First-principles data

Formula & Symmetry & Method & Density ρ [g/cc] & ΔE vs. competing phases [meV/atom] & Cohesive energy [eV atom⁻¹] \\
\hline
VAg₂KS₄ & I4̄2m & DFT (PBE) & 3.69 & 36 & 3.60 \\